Simulation summary

compound, system, functional, remark, result
"Y,F-codoped polar orthorhombic HfO2 (Pca2₁) with Y on 3.12% of cation sites and F on 1.56% of anion sites", "zero stress, single Hf31YO63F SQS, homogeneous polarization switching via the tetragonal phase", DFT (PBEsol), not checked against measurements, "energy barrier to polarisation reversal, ΔEb 77.1 meV per formula unit; total energy change on polarization reversal with the dopant configuration frozen 2.9 meV per formula unit; half of the polarisation reversal 2P_s along the c-axis 52.5 μC cm⁻²"
wurtzite Al0.83Sc0.17N with Lu on 4.17% of the cation sites, "stress-free, one quasi-random Al38Sc8Lu2N48 cell, lowest unconstrained path found for polarization reversal in 48 formula units", DFT-LDA, not checked against measurements, "energy barrier to polarisation reversal, ΔEb 74.2 meV per formula unit"
polar orthorhombic (Pca21) ZrO2, "(111) film at -3% biaxial strain, lowest unconstrained path found for polarization reversal in 32 formula units", HSE06 on r²SCAN+rVV10 geometries, not checked against measurements; the path passes a structure below both polar states, "energy barrier to polarisation reversal, ΔEb 21.3 meV per formula unit"
"ZrO2:Ce (Pca2₁, Ce on 12.5% of cation sites)", "stress-free, one Zr28Ce4O64 SQS, homogeneous ferroelectric reversal, oxygen shifting across the cation planes via the Pbcm phase", HSE06 on r²SCAN+rVV10 geometries, not checked against measurements, "energy barrier to polarisation reversal, ΔEb 162.0 meV per formula unit"
polar orthorhombic (Pca21) Hf0.5Zr0.5O2 with Ge on 6.25% of the cation sites, "(001) film at -2% biaxial strain, one quasi-random Hf15Zr15Ge2O64 cell, uniform polarization reversal with oxygen crossing the cation planes, through Pbcm", DFT-LDA, not checked against measurements, "energy barrier to polarisation reversal, ΔEb 128.7 meV per formula unit; total energy change on polarization reversal with the dopant configuration frozen 1.9 meV per formula unit; half of the polarisation reversal 2P_s along the c-axis 73.7 μC cm⁻²"
Ga-doped polar orthorhombic Hf0.5Zr0.5O2 (Pca2₁) with Ga on 6.25% of cation sites and charge-compensating vacancies on 1.56% of O sites, "(111) thin film, in-plane biaxial strain -1%, one Hf15Zr15Ga2O63 quasirandom supercell, homogeneous ferroelectric switching along the Pbcm path in which O²⁻ penetrates the cation planes", r²SCAN+rVV10, not checked against measurements, "energy barrier to polarisation reversal, ΔEb 133.1 meV per formula unit; total energy change on polarization reversal with the dopant configuration frozen 6.4 meV per formula unit; half of the polarisation reversal 2P_s along the c-axis 70.9 μC cm⁻²; OOP spontaneous polarization 41.9 μC cm⁻²"
wurtzite-type AlN with La substituting 25% of the cations in c-axis-oriented columns, "Al36La12N48 cell at zero stress, uniform ferroelectric switching through the h-BN-like structure", DFT (PBEsol), not checked against measurements, "energy barrier to polarisation reversal, ΔEb 301.4 meV per formula unit; total energy change on polarization reversal with the dopant configuration frozen -0.1 meV per formula unit; half of the polarisation reversal 2P_s along the c-axis 114.0 μC cm⁻²"
"polar orthorhombic (Pca21) HfO2 with Y on 6.25% of the cation sites, Ti on 3.12% of the cation sites and compensating vacancies on 1.56% of the O sites", "stress-free, one quasi-random Hf29Y2TiO63 cell, uniform polarization reversal with oxygen crossing the cation planes, through Pbcm", DFT-LDA, not checked against measurements, "energy barrier to polarisation reversal, ΔEb 153.6 meV per formula unit; total energy change on polarization reversal with the dopant configuration frozen 5.5 meV per formula unit; half of the polarisation reversal 2P_s along the c-axis 67.7 μC cm⁻²"
polar orthorhombic (Pca21) ZrO2 with Ba on 3.12% of the cation sites and compensating vacancies on 1.56% of the O sites, "(001) film at +3% biaxial strain, one quasi-random Zr31BaO63 cell, lowest unconstrained path found for polarization reversal in 32 formula units", r²SCAN+rVV10, not checked against measurements, "energy barrier to polarisation reversal, ΔEb 38.0 meV per formula unit"
wurtzite-structure GaN containing 8.33 at.% magnesium and 8.33 at.% silicon relative to total cations, "zero external stress, single Ga40Mg4Si4N48 SQS cell, lowest-lying free (unconstrained) switching path found, 48-f.u. cell", DFT (PBEsol), not checked against measurements, "energy barrier to polarisation reversal, ΔEb 100.1 meV per formula unit"
polar orthorhombic (Pca21) HfO2 with uncompensated vacancies on 1.56% of the O sites, "(111) film at 0% biaxial strain, Hf32O63 cell, lowest unconstrained path found for polarization reversal in 32 formula units", HSE06 on r²SCAN+rVV10 geometries, not checked against measurements; a path that begins at a vacancy wasn't tried, "energy barrier to polarisation reversal, ΔEb 54.9 meV per formula unit"
wurtzite AlN with 33.3% In on the cation sublattice, "ε = +3% (biaxial), (0001) film, Al32In16N48 SQS supercell, collective wurtzite-to-wurtzite inversion via the layered-hexagonal geometry", DFT (r2SCAN), not checked against measurements, "energy barrier to polarisation reversal, ΔEb 339.2 meV per formula unit; total energy change on polarization reversal with the dopant configuration frozen -0.1 meV per formula unit; half of the polarisation reversal 2P_s along the c-axis 112.4 μC cm⁻²"
polar orthorhombic (Pca21) HfO2, "(101) film at +1% biaxial strain, uniform polarization reversal with the polar and spacer layers swapping roles", r²SCAN+rVV10, not checked against measurements, "energy barrier to polarisation reversal, ΔEb 81.1 meV per formula unit; half of the polarisation reversal 2P_s along the c-axis 51.6 μC cm⁻²; OOP spontaneous polarization 36.8 μC cm⁻²"
wurtzite Al0.67Sc0.33N with 2.08% Gd on the cation sublattice, "zero external stress, single Al31Sc16GdN48 SQS cell, lowest-lying free (unconstrained) switching path found, 48-f.u. cell", DFT-LDA, not checked against measurements, "energy barrier to polarisation reversal, ΔEb 62.7 meV per formula unit"
polar orthorhombic (Pca21) Hf0.5Zr0.5O2 with S on 3.12% of the anion sites, "stress-free, one Hf16Zr16O62S2 SQS, homogeneous ferroelectric reversal, oxygen shifting across the cation planes via the Pbcm phase", r²SCAN+rVV10, not checked against measurements, "energy barrier to polarisation reversal, ΔEb 103.5 meV per formula unit; total energy change on polarization reversal with the dopant configuration frozen 1.4 meV per formula unit; half of the polarisation reversal 2P_s along the c-axis 59.5 μC cm⁻²"
"polar orthorhombic (Pca21) Hf0.5Zr0.5O2 with Al on 6.25% of the cation sites, compensating vacancies on 1.56% of the O sites and uncompensated vacancies on 1.56% of the O sites", "stress-free, one quasi-random Hf15Zr15Al2O62 cell, uniform polarization reversal through the tetragonal structure", DFT-LDA, not checked against measurements; the tetragonal structure is distorted, "energy barrier to polarisation reversal, ΔEb 64.0 meV per formula unit; total energy change on polarization reversal with the dopant configuration frozen 54.4 meV per formula unit; half of the polarisation reversal 2P_s along the c-axis 53.3 μC cm⁻²"